Calculated properties

Task: estimate the MACE-MPA-0 (machine-learned potential) result for CsRb5O2Br2 (I4/mmm, tetragonal).
Answer: E_form -1.4 eV per atom

Q: What does DFT-PBEsol give for the cesium rubidium oxide CsRbO2 (Imm2, orthorhombic)?
A: The E_form is -1.1 eV per atom.

Task: estimate the DFT-PBEsol result for the Co-Ni-Cu compound CoNiCu (P3m1, trigonal).
Answer: E_form 0.1 eV per atom

Q: What does PET-OMat-S+D3(BJ) (machine-learned potential) give for HfSi2N4 (Pm)?
A: The E_form is -1.2 eV per atom.

Task: estimate the rev-vdW-DF2 result for a freestanding sheet of Ni3Cl5Br (Cm, monoclinic) (1 layer).
Answer: E_form -0.7 eV per atom

Task: estimate the DFT-PBEsol result for Y6Sc4InGaN12 (C2/m, monoclinic).
Answer: E_form -1.5 eV per atom

Q: What does PBE+D3 give for Sb2SSeI2 (P21/m, monoclinic)?
A: The E_form is -0.5 eV per atom.

Q: What does r2SCAN+rVV10 give for the cesium thallium tin chloride CsTl3Sn2Cl12 (P-4m2, tetragonal)?
A: The E_form is -1.5 eV per atom.

Q: What does DFT (LDA) give for Ca8Bi3SbO2 (Amm2)?
A: The E_form is -1.7 eV per atom.

Task: estimate the rev-vdW-DF2 result for SnGeC2 (P21/m, monoclinic) (remark: doubtful: it includes the strain energy of another functional's geometry).
Answer: E_form 0.7 eV per atom

Task: estimate the MACE-MPA-0 (machine-learned potential) result for gamma-Ge3N4 (Fd-3m).
Answer: E_form 0.0 eV per atom
As measured, Ge3N4 (phase not stated) has a formation enthalpy of -15.1 kcal/mol (298 K).

Q: What does DFT-PBEsol give for Ti2SiGe (C2/m) (remark: doubtful: it includes the strain energy of another functional's geometry)?
A: The E_form is -0.6 eV per atom.